First-principles data

Q: What does r2SCAN+rVV10 give for a top Sc atom (originally bonded to 5 F) carrying 2 NH2 (the surface has 2 F fewer) on ScF₃(100) slab at its fivefold-coordinated site (1.62 nm² cell) (remark: includes a rearrangement of the surface)?
A: The Bader net atomic charge (NAC) of Sc is 2.21 e, the sum of the Bader charges of the ligands is -1.26 e, the outward movement of the Sc atom is -0.02 Å, the shortest bond length between the Sc atom and the surface is 2.02 Å and the remaining back-bond count of the Sc atom to the surface is 4.